{"compound": "InBr₃", "space_group": "R-3", "method": "r2SCAN+SOC", "valence spin splitting [meV]": 0.00, "valence spin splitting coefficient α [eV Å]": 0.00, "conduction spin splitting [meV]": 0.00, "conduction spin splitting coefficient α [eV Å]": 0.00}
{"compound": "CsK₂LaV₂O₈", "space_group": "P2₁/m", "method": "r2SCAN+SOC", "valence spin splitting [meV]": 0.00, "valence spin splitting coefficient α [eV Å]": 0.00, "conduction spin splitting [meV]": 0.00, "conduction spin splitting coefficient α [eV Å]": 0.00}